compound & space group & case & functional & remark & result \\
\hline
SrGeSF & R$\bar{3}$m & - & r2SCAN+rVV10 & - & net magnetic moment μ 0.00 μB/atom \\
Mg-Pt-In compound MgPtIn & F$\bar{4}$3m & - & DFT (r2SCAN) & - & volume 21.0 A^3/atom \\
rubidium potassium gold bromide Rb$_3$KAu$_3$Br & R$\bar{3}$m & - & DFT (r2SCAN) & - & density ρ 5.88 g/cc \\
LiGeBS$_4$ & I$\bar{4}$ & - & DD-r2SCANH with spin-orbit coupling & - & DD-r2SCANH minimum direct gap minus fundamental gap 0.41 eV \\
Fe-Ga compound Fe$_2$Ga & P6$_2$22 & - & DFT (r2SCAN) & - & incompressibility 160 GPa \\
Zr-Nb-In compound Zr$_2$Nb$_2$In & I4/mmm & - & DFT (r2SCAN) & - & density ρ 7.75 g/cc; energy relative to the most stable decomposition products 34 meV/atom; atomisation energy per atom 5.49 eV atom⁻¹; D(E$_F$) 0.94 per eV per atom \\
cesium indium antimonide CsInSb$_4$ & Fdd2 & - & r2SCAN+rVV10 & - & density ρ 5.66 g/cc; energy relative to the most stable decomposition products 76 meV/atom; atomisation energy per atom 2.68 eV atom⁻¹ \\
vanadium digermanide (VGe$_2$) & I4/mmm & - & r2SCAN, from the Fermi surface & - & ⟨ω$_p$⟩ 4.74 eV \\
rhodium monoboride (RhB) & P$\bar{6}$m2 & (10$\bar{1}$0) facet & DFT (r2SCAN) & - & surface energy 1.73 J m⁻² \\
Sc2VMoC4 & P-6m2 & - & DFT (r2SCAN) & - & G 153 GPa; modulus of elasticity 375 GPa \\
Ir-Pd-Ag compound IrPd$_2$Ag & R$\bar{3}$m & - & DFT (r2SCAN) & - & calculated band gap 0.00 eV \\
sodium aluminum telluride NaAlTe$_2$ & I4/mcm & - & DFT (r2SCAN) & - & formation energy -0.83 eV atom⁻¹ \\
RbErCdCl6 & P312 & - & HSE06, on the structure from r2SCAN+rVV10, of the electrons alone, at long wavelengths & - & HSE06-calculated refractive-index anisotropy Δn 0.088; HSE06 refractive index 1.565 \\
ordered Sn$_{0.125}$Ge$_{0.875}$B$_3$ & Cm & - & r2SCAN with the gap of HSE06, with independent particles & - & highest principal refractive index n$_{max}$ (1550 nm) 3.44 \\
BiPbTeI$_3$ & P$\bar{4}$m2 & (110) facet & r2SCAN+rVV10 & - & surface energy 0.23 J m⁻² \\
PZT 50/50 (Pb$_2$ZrTiO$_6$) & R3m & (02$\bar{2}$1) facet & DFT (r2SCAN) & - & surface energy 1.03 J m⁻² \\
nickel scandium nitride NiSc$_5$N$_4$ & P6$_3$/mmc & - & DFT (r2SCAN) & - & volume 12.5 A^3/atom \\
RbAu & Fm-3m & carriers: holes & PBEsol, with the gap widened to HSE06's & - & electronic dielectric constant with a scissor shift to the HSE06 band gap 3.9; total (electronic + ionic) dielectric constant with the gap shifted to that of HSE06 6.4 \\
Cs$_2$TlScB$_2$O$_6$ & P2$_1$ & - & DFT (r2SCAN) & - & incompressibility 31 GPa \\
tungsten iron boride W$_4$FeB$_4$ & C2/m & - & DFT (r2SCAN) & - & calculated band gap 0.00 eV \\
Sm$_3$LiSiSe$_3$S$_4$ & P6$_3$ & - & hybrid DFT (HSE06) & 4f levels left out & calculated band gap 2.36 eV \\
NiZrGe half-Heusler & - & - & DFT (r2SCAN) & - & calculated band gap 0.82 eV \\
magnesium copper silver antimonide Mg$_2$CuAgSb$_2$ & I$\bar{4}$c2 & temperature: 300 & Boltzmann equation in r2SCAN+rVV10 & - & mean κ$_{lat}$ at room temperature obtained by solving the phonon Boltzmann equation with r2SCAN force constants 0.93 W/m·K; smallest principal value of the lattice thermal conductivity tensor at room temperature from the Boltzmann transport equation with r²SCAN 0.89 W/m·K; κ$_L$,max/κ$_L$,min at room temperature (r2SCAN, BTE) 1.06; mean fractional phonon linewidth ⟨Γ/ω⟩ at room temperature from vdW-corrected r²SCAN 3.9 %; proportion of κ$_{lat}$ due to interband phonon tunnelling at room temperature (r2SCAN with vdW interactions) 23 % \\
Ca2BAsN4 & I-4 & - & DFT (r2SCAN) & - & net magnetic moment μ 0.00 μB/atom \\
CaY2Ni2 & R-3m & - & DFT (r2SCAN) & - & site magnetic moment (max.) 0.26 Bohr magnetons; μ_0M_s 0.00 T; magnitude of the spin polarisation of the Fermi-level density of states 0.00 %; energy gain of the FM state over the most stable alternative spin configuration -7.3 meV per magnetic atom \\
potassium titanium oxide KTiO$_2$ & R$\bar{3}$m & - & DFT (r2SCAN) & - & G 64 GPa; modulus of elasticity 161 GPa \\
GaZnAsS & Pmm2 & - & r2SCAN+rVV10 & - & density ρ 4.80 g/cc; energy relative to the most stable decomposition products 33 meV/atom; atomisation energy per atom 3.39 eV atom⁻¹ \\
InCdAsS & R3m & - & derived from AMSET without the carriers' screening of phonons (r2SCAN's bands fitted to HSE06's, with spin-orbit coupling), and from the phonons' Boltzmann equation (r2SCAN+rVV10) & - & maximum figure of merit zT under electron doping at room temperature based on the computed lattice thermal conductivity 0.01 \\
VOHF & R3m & - & r2SCAN+rVV10 & - & formation energy -2.12 eV atom⁻¹ \\
yttrium nickel antimonide YNiSb & P6$_3$mc & - & DFT (r2SCAN) & - & net magnetic moment μ 0.00 μB/atom \\
barium tin antimonide BaSnSb$_2$ & I$\bar{4}$2d & temperature: 300, bands: hse06, doping: 20 & Boltzmann transport at a constant relaxation time (r2SCAN's bands fitted to HSE06's, with spin-orbit coupling) & - & n-type Seebeck coefficient S (CRTA, n = 10²⁰ cm⁻³, T = 300 K) -83 μV/K; transport effective mass of electrons for n = 10²⁰ cm⁻³ at room temperature 0.41 m_0; complexity factor N$_v$*K* at an electron doping level of 10²⁰ cm⁻³ and T = 300 K 2.9; p-type Seebeck coefficient S (CRTA, p = 10²⁰ cm⁻³, T = 300 K) 35 μV/K; hole conductivity effective mass m*$_c$ (p = 10²⁰ cm⁻³, T = 300 K) 0.29 m_0; complexity factor (p-type, 10²⁰ carriers/cm³, 300 K) 0.8 \\
aluminum orthoborate (AlBO$_3$) & P$\bar{6}$2c & - & DFT (r2SCAN) & - & net magnetic moment μ 0.00 μB/atom \\